{"compound": "ordered GaSb0.25As0.75", "space_group": "P-43m", "system": "Cl interstitial (Cl_i)", "method": "r²SCAN+rVV10, against HSE06's band edges", "defect's donor level, below the conduction-band bottom [eV]": 0.17, "defect's acceptor level, above the valence-band top [eV]": 0.66, "defect's deepest level, from the nearer band edge [eV]": 0.17}
{"compound": "CuVO3", "space_group": "C2/c", "method": "r²SCAN+U", "remark": "with most of the surface rearranged", "mean surface energy of the equilibrium shape [J/m²]": 0.38, "share of the equilibrium shape on its main form of face [%]": 41, "flatness of the equilibrium shape": 1.31, "elongation of the equilibrium shape": 1.15, "formation energy of a 5 nm particle [eV per atom]": -1.733}